Simulation summary

[r2SCAN + T-matrix and Boltzmann transport] β-gallium sesquioxide in C2/m, No. 12, C(O) center, threefold O site adjacent to two tetrahedral Ga, charge -1, 1 unpaired electron(s), free carriers not included as scatterers, 1e20 /cm³, mean over directions (remark: this method missed its lab check on dopants that give free carriers; the defect's scattering is probably a little low; leaves out scattering by the defect's spin or reorientation; probably a little high, from the phonon mesh): drop in κ_lat at T = 300 K = 5.7 %, 300 K thermal resistivity rise due to defects = 3.2 m K/kW